First-principles data

With r2SCAN+rVV10, we obtain for bis(cyclopentadienyl)nickel adsorbed on a full inhibitor layer of (dimethylamino)trimethylsilane (bound by SiMe3(NMe2) + H* → SiC3H9* + C2H7N; 2.8 per nm²) on OH-terminated amorphous SiO2 (4.1 OH nm⁻²) (slab cell with a surface area of 1.45 nm²) (remark: not checked against measurements; one patch of a glass that a learned potential made; the slab has a lower form) an energy of molecular adsorption, with negative values meaning bound of -0.55 eV.

With RPBE//r2SCAN+rVV10, we obtain for Mo(CO)6 adsorbed on bare Ir(111) (1.02 nm² cell) (remark: not checked against measurements) an energy of molecular adsorption, with negative values meaning bound of 0.46 eV.

Calculations on tetrakis(dimethylamido)hafnium adsorbed on a full inhibitor layer of butylphosphonic acid (bound by BuPO3H2 → PC4H10O3* + ½ H2; 5.4 per nm²) on clean Co(0001) (slab cell with a surface area of 1.47 nm²) with r2SCAN+rVV10 (remark: not checked against measurements) yield an energy of molecular adsorption, with negative values meaning bound of -0.58 eV.

Calculations on tetraisopropoxohafnium adsorbed on O-terminated TiN(111) with 1 ML O on the sites of the next N layer and H on 1/3 of the O atoms (slab cell with a surface area of 1.62 nm²) with r2SCAN+rVV10 (remark: not checked against measurements) yield an energy of molecular adsorption, with negative values meaning bound of -2.86 eV.

With optB88-vdW//r2SCAN+rVV10, we obtain for tetrakis(dimethylamido)hafnium adsorbed on a full inhibitor layer of octylphosphonic acid (bound by OctPO3H2 → PC8H18O3* + ½ H2; 5.7 per nm²) on clean Ru(0001) (slab cell with a surface area of 1.57 nm²) (remark: not checked against measurements) an energy of molecular adsorption, with negative values meaning bound of -0.80 eV.

Calculations on RuO4 adsorbed on clean Cu(100) (slab cell with a surface area of 1.01 nm²) with r2SCAN+rVV10 yield an energy of molecular adsorption, with negative values meaning bound of -3.67 eV.

Calculations on HfCl4 adsorbed on a full inhibitor layer of methanethiol (bound by MeSH + OH* → CH3S* + H2O; 3.3 per nm²) on OH-terminated amorphous HfO2 (6.7 OH nm⁻²) (slab cell with a surface area of 1.19 nm²) with ωB97M-V//r2SCAN+rVV10 (remark: not checked against measurements; includes a rearrangement of the surface; one patch of a glass that a learned potential made) yield an energy of molecular adsorption, with negative values meaning bound of -1.76 eV.

Calculations on tetrakis(dimethylamido)hafnium adsorbed on a full inhibitor layer of acetone (bound by acetone → C3H5O* + ½ H2; 4.7 per nm²) on bare W(110) (1.48 nm² cell) with rev-vdW-DF2//r2SCAN+rVV10 (remark: not checked against measurements) yield an energy of molecular adsorption, with negative values meaning bound of -0.66 eV.